Calculated properties

- BRh3Sn in I4/mcm, Sb_Sn defect, substituted fraction x = 1/6: DFT-PBEsol substitution energy 0.44 eV
- Mg6PtRh2 in P-3m1, Ir_Pt defect, substituted fraction x = 1/4: DFT (LDA) (remark: doubtful: it includes the strain energy of another functional's geometry) substitution energy 1.11 eV
- Pd2Si in P31m, Au_Pd defect (4-fold site), substituted fraction x = 1/18: MS0 (remark: doubtful: it includes the strain energy of another functional's geometry) substitution energy 1.04 eV
- Ta3Sn in Pm-3n, Ge substituting for Sn, 1 in 8: TM (remark: doubtful: it includes the strain energy of another functional's geometry) substitution energy -0.26 eV
- L10 AlMn, Sb_Mn defect, substituted fraction x = 1/16: r2SCAN+rVV10 substitution energy 2.32 eV
- AuInLu in P31m, Cd_Au defect (next to 3 In and 6 Lu), substituted fraction x = 1/9: r2SCAN+SOC (remark: doubtful: it includes the strain energy of another functional's geometry) substitution energy 1.44 eV
- AlC2Zr3 MAX phase, Pb_Zr defect (6-fold site), substituted fraction x = 1/18: DFT-r2SCAN substitution energy 7.82 eV
- Bi3IrO7 in Cmcm, P_Bi defect (4-fold site), substituted fraction x = 1/12: DFT-HSE06 (remark: doubtful: it includes the strain energy of another functional's geometry) substitution energy -1.03 eV
- W in Pm-3n, Li substituting for W (12-fold site), 1 in 32: DFT-PBEsol (remark: doubtful) substitution energy 2.02 eV
- In3AlSb4 in Cm, Ge substituting for Sb (site 6 of 8), 1 in 16: PET-MAD-S 1.6 (machine-learned potential) substitution energy 0.71 eV
- CsHIF7 in P-1, K substituting for Cs, 1 in 4: DFT-PBEsol substitution energy 0.27 eV
- AtCs4O5 in I4, N_O defect (site 2 of 2), substituted fraction x = 1/15: DFT-HSE06 (remark: doubtful: it includes the strain energy of another functional's geometry) substitution energy 4.23 eV
- MgO in Fm-3m, Re substituting for Mg, 1 in 27: DFT (LDA) (remark: doubtful: it includes the strain energy of another functional's geometry) substitution energy 7.93 eV
- spinel MgO4V2, Ru_Mg defect, substituted fraction x = 1/4: MS-PBEl (remark: not the ground state; doubtful: it includes the strain energy of another functional's geometry) substitution energy 7.14 eV
- Ru4Cu3O12 in Im-3, N substituting for O, 1 in 24: DFT-PBEsol substitution energy 2.05 eV
- Sc4BiTe3 in I4/mmm, Pb substituting for Bi, 1 in 4: DFT-PBEsol substitution energy 0.41 eV
- La3NZn in R-3c, B_N defect, substituted fraction x = 1/6: DFT-HSE06 (remark: doubtful: it includes the strain energy of another functional's geometry) substitution energy 4.05 eV
- Al4O7Sr in C2/c, Hf_Sr defect, substituted fraction x = 1/4: r2SCAN+D3(BJ)-ATM substitution energy 5.54 eV
- ordered In0.125Ga0.875P0.625As0.375 in Pm, C_P defect (site 1 of 5), substituted fraction x = 1/10: DFT-PBEsol substitution energy 2.88 eV
- HfTe6TiZr in P3m1, Y_Hf defect, substituted fraction x = 1/4: HSE06+D3(BJ) substitution energy -0.68 eV
- InTe-I, Lu_In defect (10-fold site), substituted fraction x = 1/16: DFT-HSE06 (remark: doubtful: the cell's symmetry or starting geometry may have kept it from a lower structure) substitution energy -0.90 eV
- Ag3Pt in Pm-3m, Pd_Pt defect, substituted fraction x = 1/8: DFT-r2SCAN substitution energy -0.25 eV
- Cu2Ge2Mg2Y in R-3m, As_Ge defect, substituted fraction x = 1/14: DFT-r2SCAN (remark: doubtful) substitution energy -0.06 eV
- ordered In0.5Al0.5As in Amm2, Si_As defect (next to 1 As), substituted fraction x = 1/18: MACE-MPA-0 (machine-learned potential) substitution energy 0.38 eV